Task: estimate the PBEsol+DMFT result for Mn2HfWO8 (Cmmm, No. 65).
Answer: computed VBM–CBM gap 1.24 eV

Q: What does HSE06+D3(BJ) give for C3H6NSb (C2/c, No. 15) (under 2 GPa)?
A: The computed VBM–CBM gap is 4.24 eV.

Q: What does r2SCAN give for K2AgAuO2 (C2/m, No. 12)?
A: The computed VBM–CBM gap is 1.82 eV.

Task: estimate the AM05 result for TaZn3 (I4/mmm).
Answer: computed VBM–CBM gap 0.00 eV

Q: What does GW (G0W0 from HSE06) give for Mg2InVO6 (R3, No. 146)?
A: The computed VBM–CBM gap is 3.87 eV.

Q: What does HSEsol give for TaCo (P4/nmm, No. 129)?
A: The computed VBM–CBM gap is 0.00 eV.

Task: estimate the HSE06 result for LaIn2O4 (Cmcm).
Answer: computed VBM–CBM gap 0.00 eV

Q: What does LDA give for HgZnSe2 (Cm, No. 8) (+1.5% uniaxial deformation along [11-20], cell otherwise fixed) (remark: doubtful: the gap is so narrow that the bands may be crossed or inverted)?
A: The computed VBM–CBM gap is 0.02 eV.

Task: estimate the PBE0 result for La2TaNbO8 (C2, No. 5) (+1.6% equibiaxial strain in (100)).
Answer: computed VBM–CBM gap 6.30 eV

Task: estimate the BEEF-vdW result for MnBeSe2 (I-42d) (remark: not the ground state).
Answer: computed VBM–CBM gap 0.66 eV

Task: estimate the HSE06 result for LiHg2AlSe4 (I-4, No. 82).
Answer: computed VBM–CBM gap 1.83 eV

Q: What does r²SCAN+SOC give for SiO2 (I41/amd, No. 141)?
A: The computed VBM–CBM gap is 6.98 eV.
Measurements on SiO2 (amorphous, fused silica) find a band gap of 9.0 eV (298 K).

Task: estimate the LC-ωPBE result for PF3 (Ama2).
Answer: computed VBM–CBM gap 13.13 eV

Task: estimate the WC result for Ir6LiAl5 (Cmmm, No. 65) (+1.5% [001] uniaxial strain).
Answer: computed VBM–CBM gap 0.00 eV

Q: What does PBEsol give for Sr2FeCrSe6 (Fm-3m) (at 4 GPa)?
A: The computed VBM–CBM gap is 0.00 eV.

Q: What does PBEsol give for Cs2HfF4Br2 (C2/m, No. 12)?
A: The computed VBM–CBM gap is 4.98 eV.

Q: What does HSEsol give for Zr2CrMnCo2 (Cmcm, No. 63) ((100)-plane biaxial strain: +3%, cell clamped out of plane)?
A: The computed VBM–CBM gap is 0.00 eV.

Task: estimate the HSE06+D3 result for C16H16N2S4 (P-1, No. 2).
Answer: computed VBM–CBM gap 2.97 eV

Task: estimate the HSE06 result for FeMnO3 (P21/m, No. 11) (under 8 GPa).
Answer: computed VBM–CBM gap 0.64 eV

Q: What does HSE06 give for MgHgSn2As4 (I-4, No. 82)?
A: The computed VBM–CBM gap is 0.43 eV.

Q: What does HSE06 give for In2Al2NAs3 (Amm2, No. 38)?
A: The computed VBM–CBM gap is 0.00 eV.

Q: What does rMS-RPBEl give for TaNbAu8Ag2 (P4/mmm, No. 123) (+1.5% uniaxial deformation along [001], cell otherwise fixed)?
A: The computed VBM–CBM gap is 0.00 eV.

Task: estimate the HSE06 result for CdMg4Se3Te2 (Cm, No. 8).
Answer: computed VBM–CBM gap 2.40 eV

Task: estimate the GW (G0W0 from r²SCAN) result for Ag2ZnSc2S5 (Cm, No. 8).
Answer: computed VBM–CBM gap 2.84 eV

Q: What does r2SCAN give for HfZrCdC (Amm2, No. 38) (+2.25% shear deformation between [100] and [010])?
A: The computed VBM–CBM gap is 0.00 eV.

Task: estimate the GW (G0W0 from r²SCAN) result for C20H14N4 (P-1) (at 3 GPa).
Answer: computed VBM–CBM gap 3.40 eV

Q: What does LDA (VWN) give for K2HgSiTe4 (I-42m)?
A: The computed VBM–CBM gap is 0.78 eV.

Task: estimate the HSEsol result for ZrSn2Se6 (P-31c, No. 163).
Answer: computed VBM–CBM gap 0.67 eV

Task: estimate the r2SCAN result for Cd5SnS5Se (P3m1).
Answer: computed VBM–CBM gap 0.00 eV

Task: estimate the PBEsol+DMFT result for Mg3CoAu2 (P4/mmm, No. 123).
Answer: computed VBM–CBM gap 0.00 eV

Task: estimate the PBEsol result for Nb5Te4 (I4/m, No. 87) (+1% [001] uniaxial strain).
Answer: computed VBM–CBM gap 0.00 eV

Task: estimate the HISS result for MnAu3Mg (P21/m, No. 11) (same cell size and shape as MnAu3Al).
Answer: computed VBM–CBM gap 0.00 eV